crystal & system & theory & remark & result \\
\hline
reaction Si3H8* → SiH3SiH2* + SiH3* on Si-terminated PtSi(011) (axes b < a < c) precovered with 6.3 Cl per nm² & 1.58 nm² of surface per periodic cell & harmonic transition-state theory on RPBE//rev-vdW-DF2 & the surface itself rearranges & log10 of the backward rate constant in site⁻¹ s⁻¹ at 300 °C and unit coverages 0.0 \\
the reaction HI* → H* + I* on Si-terminated tetragonal MoSi2(112) precovered with 6.5 I per nm² & 1.24 nm² cell & harmonic transition-state theory on r2SCAN+rVV10//rev-vdW-DF2 & the same calculation in rev-vdW-DF2 missed its lab check on clean surfaces' barriers; the surface itself rearranges; the layer rearranges into a lower form than its reference; the layer rearranges into a higher form than its reference, and a lower one may exist; the layer has a lower arrangement that the search missed & log10 of the backward rate constant in site⁻¹ s⁻¹ at 300 °C and unit coverages 5.0 \\
elementary step MoOCl4* → MoCl4* + O* on CO-covered Mo(110) with 10.7 preadsorbed CO per nm² & 1.12 nm² of surface per periodic cell & harmonic transition-state theory on r2SCAN+rVV10//rev-vdW-DF2 & the same calculation in rev-vdW-DF2 missed its lab check on clean surfaces' barriers; it may split as it lands; a ligand has nearly left the adsorbed molecule; the layer rearranges into a higher form than its reference, and a lower one may exist; only an estimate, as no saddle converged & log10 of the backward rate constant in site⁻¹ s⁻¹ at 300 °C and unit coverages -2.0 \\
SiH3CH3* dissociation into SiH2CH3* and H* on Si-terminated NiSi2(111) with 9.5 preadsorbed Cl atoms per nm² & 1.15 nm² of surface per periodic cell & harmonic transition-state theory on RPBE//rev-vdW-DF2 & the surface itself rearranges; the layer rearranges into a higher form than its reference, and a lower one may exist & log10 of the backward rate constant in site⁻¹ s⁻¹ at 300 °C and unit coverages 5.4; common logarithm of the reaction probability per surface collision from the gas phase at 300 °C, layer blocking not included -27.9 \\
H2* → 2 H* on I-precovered Ir(111) (5.8 I/nm²) & 1.03 nm² of surface per periodic cell & harmonic transition-state theory on RPBE//rev-vdW-DF2 & no saddle, as the path falls straight to the products & log10 of the backward rate constant in site⁻¹ s⁻¹ at 300 °C and unit coverages 6.3; common logarithm of the reaction probability per surface collision from the gas phase at 300 °C, layer blocking not included -3.6 \\
elementary step Ni(CO)4* → Ni(CO)3* + CO* over the Al/Ni termination of NiAl(110) after deposition of 12.8 Al atoms per nm² & 0.94 nm² of surface per periodic cell & harmonic transition-state theory on r2SCAN+rVV10//rev-vdW-DF2 & the same calculation in rev-vdW-DF2 missed its lab check on clean surfaces' barriers; the surface itself rearranges; the saddle has no imaginary mode on a rigid slab & log10 of the backward rate constant in site⁻¹ s⁻¹ at 300 °C and unit coverages 4.3 \\
cleavage of Si2H6* into SiH3SiH2* + H* on a CoSi2(111) slab terminated by Si and pre-covered by 1.3 diisopropylacetamidinate per nm² & 1.49 nm² cell, iPr-amd: N,N'-diisopropylacetamidinate & harmonic transition-state theory on RPBE//rev-vdW-DF2 & - & log10 of the backward rate constant in site⁻¹ s⁻¹ at 300 °C and unit coverages 0.0; common logarithm of the reaction probability per surface collision from the gas phase at 300 °C, layer blocking not included -19.7 \\
SiCl4* → SiCl3* + Cl* on δ-Ni2Si(100) (b < a < c), Ni-terminated, 13.4 Si nm⁻² precoverage & 1.05 nm² of surface per periodic cell & harmonic transition-state theory on r2SCAN+rVV10//rev-vdW-DF2 & the same calculation in rev-vdW-DF2 missed its lab check on clean surfaces' barriers; the surface itself rearranges; the saddle is mainly another motion than the bond's breaking & log10 of the backward rate constant in site⁻¹ s⁻¹ at 300 °C and unit coverages -9.9 \\
transfer of one oxygen atom from HCOOH* to the surface, leaving CHOH*, on Ru(10-15) initially covered with 1.8 EtCp groups/nm² & 1.69 nm² of surface per periodic cell & harmonic transition-state theory on optB88-vdW//rev-vdW-DF2 & the same calculation in rev-vdW-DF2 missed its lab check on clean surfaces' barriers & log10 of the backward rate constant in site⁻¹ s⁻¹ at 300 °C and unit coverages -1.5 \\
the reaction SiH3Cl* → SiH3* + Cl* on Si-terminated NbSi2(10-12) precovered with 13.7 Si per nm² & 1.53 nm² cell & harmonic transition-state theory on RPBE//rev-vdW-DF2 & the surface itself rearranges; the layer has a lower arrangement that the search missed & log10 of the backward rate constant in site⁻¹ s⁻¹ at 300 °C and unit coverages -2.2 \\
the reaction Si3H8* → SiH3SiH2* + SiH3* on Co/Si-terminated CoSi(100) precovered with 0.6 iPr-dad per nm² & 1.56 nm² cell, iPr-dad: 1,4-diisopropyl-1,4-diazabutadiene & harmonic transition-state theory on rev-vdW-DF2 & this method missed its lab check on clean surfaces' barriers & log10 of the backward rate constant in site⁻¹ s⁻¹ at 300 °C and unit coverages 4.2; common logarithm of the reaction probability per surface collision from the gas phase at 300 °C, layer blocking not included 0.0 \\
elementary step *Zn(C2H5)2F + *RhF5 → *Rh(C2H5)F5 + *Zn(C2H5)F on the Rh(111) surface & - & harmonic transition-state theory on RPBE//rev-vdW-DF2 & only an estimate, as no saddle converged; a reactant or product has no intact minimum; further bonds break past the saddle & log10 of the backward rate constant in site⁻¹ s⁻¹ at 300 °C and unit coverages -0.8 \\
reaction Sc(cyclo[CCHCHCHCH])Cp2* → ScCp2* + cyclo[CCHCHCHCH]* on Sc/Si-terminated ScSi(010) (axes c < a < b) & - & harmonic transition-state theory on r2SCAN+rVV10//rev-vdW-DF2 & the same calculation in rev-vdW-DF2 missed its lab check on barriers; the saddle has no imaginary mode on a rigid slab; the barrier may be too low, as DFT didn't follow the whole path & log10 of the backward rate constant in site⁻¹ s⁻¹ at 300 °C and unit coverages 5.6 \\
Si3H8* + I* → SiH3SiH2SiH2* + HI* on Si-terminated Mo3Si(110) with an I precoverage of 5.9 per nm² & 1.35 nm² of surface per periodic cell & harmonic transition-state theory on rev-vdW-DF2 & this method missed its lab check on clean surfaces' barriers; the layer rearranges into a higher form than its reference, and a lower one may exist & log10 of the backward rate constant in site⁻¹ s⁻¹ at 300 °C and unit coverages -1.5 \\
the reaction Si3H8* → SiH3SiH2* + SiH3* on Si/Ti-terminated C54-TiSi2(131) (axes a < b < c) & - & harmonic transition-state theory on optB88-vdW//rev-vdW-DF2 & the same calculation in rev-vdW-DF2 missed its lab check on barriers; an adsorbate has partly split; it probably has a faster way to split; only an estimate, as no saddle converged & log10 of the backward rate constant in site⁻¹ s⁻¹ at 300 °C and unit coverages 0.1 \\
the reaction CO2* → CO* + O* on Si/Ti-terminated Ti5Si3(0001) & - & harmonic transition-state theory on r2SCAN+rVV10//rev-vdW-DF2 & the same calculation in rev-vdW-DF2 missed its lab check on barriers; run without spin, with rev-vdW-DF2's change with spin added; the program warned about an electronic state; an adsorbed atom has sunk below the surface; the saddle is mainly another motion than the bond's breaking & log10 of the backward rate constant in site⁻¹ s⁻¹ at 300 °C and unit coverages -19.4 \\
surface reaction Ir(CH2CHCH)* ⟶ Ir* + CH2CHCH* over mixed Al–Ir-terminated IrAl (110) bearing 5.9 Al(CH3) per nm² of precoverage & 1.02 nm² of surface per periodic cell & harmonic transition-state theory on r2SCAN+rVV10//rev-vdW-DF2 & the same calculation in rev-vdW-DF2 missed its lab check on clean surfaces' barriers; the saddle is mainly another motion than the bond's breaking & log10 of the backward rate constant in site⁻¹ s⁻¹ at 300 °C and unit coverages 4.1 \\
the reaction Co(tmeda)(C2H4)Cl* → Co(tmeda)Cl* + C2H4* on Co(0001) & tmeda: tetramethylethylenediamine & harmonic transition-state theory on r2SCAN+rVV10//rev-vdW-DF2 & the same calculation in rev-vdW-DF2 missed its lab check on barriers; a pose with a barely broken bond is lower; its magnetic state may differ from rev-vdW-DF2's; only an estimate, as no saddle converged & log10 of the backward rate constant in site⁻¹ s⁻¹ at 300 °C and unit coverages 7.9 \\
elementary step SiH2CH3* → CH3* + SiH2* over (Ni,Si)-terminated NiSi(010) indexed with b < a < c & - & harmonic transition-state theory on rev-vdW-DF2 & this method missed its lab check on barriers & log10 of the backward rate constant in site⁻¹ s⁻¹ at 300 °C and unit coverages 1.9 \\
surface step NH3* + F* → NH2* + HF* on the Al/Cu-terminated (101) surface of θ-CuAl2 & - & harmonic transition-state theory on optB88-vdW//rev-vdW-DF2 & the same calculation in rev-vdW-DF2 missed its lab check on barriers & log10 of the backward rate constant in site⁻¹ s⁻¹ at 300 °C and unit coverages 11.2 \\
SiH2I2(ads) → SiHI2(ads) + H(ads) on WSi2(112) (tetragonal, Si termination, I precoverage 5.6 nm⁻²) & 1.24 nm² of surface per periodic cell & harmonic transition-state theory on r2SCAN+rVV10//rev-vdW-DF2 & the same calculation in rev-vdW-DF2 missed its lab check on clean surfaces' barriers; the surface itself rearranges; the layer rearranges into a higher form than its reference, and a lower one may exist; the layer has a lower arrangement that the search missed; the barrier may be too high, as the path starts above the reactants' lowest state; may include a further rebuilding of the surface; a lower path, on which other bonds change too, may exist & log10 of the backward rate constant in site⁻¹ s⁻¹ at 300 °C and unit coverages -7.1 \\
AlH(CH3)2* dissociation into Al(CH3)2* and H* on Al-terminated RuAl(100) with 16.7 preadsorbed O atoms per nm² & 1.07 nm² of surface per periodic cell & harmonic transition-state theory on rev-vdW-DF2 & this method missed its lab check on clean surfaces' barriers; the surface itself rearranges; the layer rearranges into a lower form than its reference; an adsorbed state may be short-lived; the layer has a lower arrangement that the search missed; only an estimate, as no saddle converged; may be too fast, as any rise to the separated fragments isn't counted & log10 of the backward rate constant in site⁻¹ s⁻¹ at 300 °C and unit coverages -3.2 \\